Calculations on the recoil ejection of AlF from the surface of initially bare Al(111), then modified (added F: 10.9 per nm²) (kick along the outward normal to the group AlF as a whole with ligands that it shared with its neighbours, which has 6 Al-Al and 1 F-Al bonds to the surface and whose Al lies 4.28 Å below the highest atom, 0.83 nm² cell at 0 K, one trajectory after a recoil of 4.375 eV) with r2SCAN molecular dynamics yield a force pulling the AlF back (at 13.76 fs) of 2.35 eV/Å, a force pulling the AlF back (at 28.19 fs) of 2.15 eV/Å, a force pulling the AlF back (at 44.61 fs) of 2.02 eV/Å, a force pulling the AlF back (at 70.34 fs) of 1.53 eV/Å, a force pulling the AlF back (at 119.37 fs) of -0.32 eV/Å and a force pulling the AlF back (at 168.41 fs) of 0.16 eV/Å.